| crystal | space group | case | functional | calculated smallest direct gap [eV] |
|---|---|---|---|---|
| Cs2GeCl4Br2 | I4/mmm | - | HSE06 | 2.988 |
| ZrCaN2 | R-3m | +0.5% biaxial strain in the (0001) plane | HSE06 | 2.179 |
| ZrMg6Te8 | Fm-3m | - | HSE06 | 0.850 |
| LiK2As | R3m | on the lattice of K2LiP | HSEsol | 0.753 |
| Sr2GeO4 | I4/mmm | -1% biaxial strain in the (001) plane | HSE06 | 5.082 |
| Cu2CdSnSTe3 | Cm | at 2 GPa | HISS+SOC | 1.131 |
| Cs2SiCl5Br | I4mm | - | HSE06 | 4.133 |
| pyroxene-type GaBiO3 | - | -0.75% biaxial strain in the (010) plane | r2SCAN | 2.504 |